DFT results

Al₃Ru₂ [I4/mmm], one B atom captured by the Ru monovacancy, B coordinated by 4 Ru and 1 Al, one Al displaced from its lattice site onto the Ru sublattice
functional: RPBE on rescaled r2SCAN geometries
remark: not checked against measurements
binding energy of interstitial B to the vacancy (positive if they attract, without zero-point energy): 1.08 eV
binding energy of interstitial B to the vacancy (positive if they attract, with zero-point energy from r2SCAN): 1.11 eV

AlTiN₂ [I4₁/amd], one B atom captured by the Ti monovacancy, B coordinated to 3 N, one Al atom shifted from its own site onto the Ti sublattice
functional: DFT-r2SCAN
remark: not checked against measurements; the lone vacancy reconstructs, with one Al atom moved from its own site to a site of Ti
binding energy of interstitial B to the vacancy (positive if they attract, without zero-point energy): 4.02 eV
binding energy of interstitial B to the vacancy (positive if they attract, with zero-point energy): 4.03 eV